{"compound": "La2Si2O7 with an amorphous structure", "system": "reaction La-O + H2S → La-SH + H-O of one molecule with one La-O bond, saddle-point configuration, typical La–O bond 2.43 Å, attacked La with 6 O, leaving O bonded to 1 Si and 2 La, angles to the bond 116° and 136°", "method": "r2SCAN+rVV10", "remark": "a learned potential made the glass; other bonds change too; the attacked bond doesn't fully break; a higher saddle may lie on the way", "internuclear distance r between the attacked lanthanum and the leaving oxygen [angstrom]": 2.94, "La–S distance (attacked atom to the molecule's S) [angstrom]": 3.10, "S(molecule)–H(transferred) distance [angstrom]": 1.79, "interatomic distance between the departing O and the migrating H [angstrom]": 1.06}